Computed values

Within r2SCAN on HSE06 geometries, Zn on Al's site next to Zn on Al's site in wurtzite AlN (space group P63mc) (charge -1, spin 1/2, about Cs symmetry, nucleus: N with 3 Al at 1.85 to 1.88 Å and 1 Zn at 2.00 Å, 3.21 Å from the atom with the most spin, mean of 2 alike) is found to have a quadrupolar coupling constant C_Q for nitrogen-14 of 0.98 MHz and a Voronoi atomic spin population ρ of 0.064 electrons.
The C_N-Vac_N associate in c-BN (charge +1, spin 1/2, about Cs symmetry, nucleus: N with 4 B at 1.56 to 1.57 Å, 6.64 Å from the atom with the most spin) was studied in r2SCAN on HSE06 geometries, where its quadrupolar coupling constant C_Q for nitrogen-14 equals -0.06 MHz and its Voronoi atomic spin population ρ equals 0.006 electrons.
The Li_Ga-S_N associate in α-GaN (charge +1, spin 1, about Cs symmetry, nucleus: N with 4 Ga at 1.94 to 1.96 Å, 3.0 Å from the atom with the most spin, mean of 2 alike) was studied in r2SCAN on HSE06 geometries, where its quadrupolar coupling constant C_Q for nitrogen-14 equals 0.24 MHz and its Voronoi atomic spin population ρ equals 0.050 electrons.